Simulation summary

* ZrO2(001) (monoclinic, hydroxylated, 7.5 bridging OH/nm²), band of the O-H stretch of OH bonded to two Zr (one mode per cell) at the reacting site after the step O-H* + HfCl4 → O-HfCl3* + HCl, A_cell = 1.1 nm²: GGA-PBEsol (remark: the product may have lower forms) mean length of the bonds involved in the stretch 0.971 Å
* low-cristobalite SiO2(101) carrying 4.9 single (Q³) SiOH groups per 100 Å², reaction O-SiH(OH)2* + H2O → O-Si(OH)3* + H2 (co-reactant's ligand exchange; following O-H* + SiH(NMe2)3 → O-SiH(NMe2)2* + HNMe2 and then O-SiH(NMe2)2* + H2O → O-SiH(NMe2)(OH)* + HNMe2 and then O-SiH(NMe2)(OH)* + H2O → O-SiH(OH)2* + HNMe2; the grafted Si is bonded to one O of the surface), lateral cell size 1.63 nm²: r2SCAN+rVV10 zero-point energy correction to the activation barrier from the adsorbed state -0.17 eV, zero-point vibrational energy (ZPVE) correction to the transition state energy with respect to the isolated reactants -0.06 eV, ZPE(adsorbed pre-reaction complex) − ZPE(separated reactants) 0.11 eV, ΔZPE (separated reactants → separated products) -0.17 eV
* gaseous Ni(OH)(hfac), name: (hexafluoroacetylacetonato)(hydroxo)nickel: binary-encounter-Bethe (BEB) theory on G0W0 levels//ωB97X-D3(BJ) (remark: not checked against measurements) total electron impact ionisation cross-section at 100 eV 22.8 Å², total electron impact ionisation cross-section at 200 eV 20.9 Å², total electron impact ionisation cross-section at 500 eV 13.9 Å², total electron impact ionisation cross-section at 1000 eV 8.92 Å²
* surface reaction O3_ads → O2_ads + O_ads on Ir(111) with 7.8 × 10¹⁴ cm⁻² of preadsorbed CO, lateral cell area: 1.03 nm²: r2SCAN+rVV10//rev-vdW-DF2 (remark: the same calculation in rev-vdW-DF2 missed its lab check on clean surfaces' barriers; the layer rearranges into a higher form than its reference, and a lower one may exist; an adsorbed state may be short-lived; it may split as it lands; no saddle, as the path falls straight to the products; the top lies below the separated reactants or products) Ea along the proposed path (from the adsorbed reactant) -0.06 eV
* GaP (F-43m) with Al replacing 3.12% of the Ga atoms (7.7×10²⁰ cm⁻³), periodically doped with neutral impurities, r2SCAN cell parameters from before doping, excluding SOC: HSE06 on r2SCAN geometries (remark: this method missed its lab check) theoretical doping-induced band gap change between the host-like band edges 0.003 eV
* first TS on the Zr–O cleavage pathway for attack of HF together with H3O⁺ on the ZrO2 model cluster Zr(OH)F2-OZr(OH)3 in water, 3 further explicit waters, etchant at 1 mol/L, its parts already together, a path on which the metal first binds the new group; at this point: Zr-F forms: B3LYP-D4/C-PCM Zr–O(leaving group) distance 1.967 Å, magnitude of the imaginary vibrational frequency 71 cm^-1, d(Zr–F) of the forming bond 2.663 Å, attack angle relative to the bond to the leaving group 75 deg
* alpha-Al2O3, Ta interstitial, charge +1, spin 1, about S6 symmetry, nucleus: O with 4 Al at 1.84 to 1.98 Å, 4.29 Å from the atom with the most spin, mean of 6 alike: r2SCAN on HSE06 geometries (remark: in a test radical the isotropic part was over 25% off the all-electron value) a_iso(¹⁷O) -0.90 MHz, anisotropic part b of the ¹⁷O hyperfine interaction (A∥ = a_iso + 2b) -0.23 MHz
* amorphous In-Ga oxide (In:Ga = 2:1), Ga atom (with a share of the trapped electrons; neighbours O at 1.90, 1.91 and 1.92 Å; nearest metal Ga at 2.55 Å; 1.57 Å from the defect) at an O vacancy (charge 0; the missing O was bonded to 2 In and 2 Ga; nearest metals Ga at 1.6 Å, Ga at 1.7 Å, In at 2.6 Å, In at 2.8 Å and Ga at 3.4 Å): r²SCAN (remark: such values missed their lab check; a learned potential made the glass; includes a lasting rearrangement of the glass; the sign means little, as η is near 1) ⁷¹Ga quadrupolar coupling constant C_Q 13.1 MHz, η (EFG) 0.97